First-principles data

Calculations on an As_i center in alpha-GaN (charge +3) with DFT (r2SCAN) yield an As–Ga distance (3rd nearest Ga atom) of 2.54 angstrom and a spring constant for stretching between arsenic and the 3rd closest gallium atom of 8.4 eV/Å².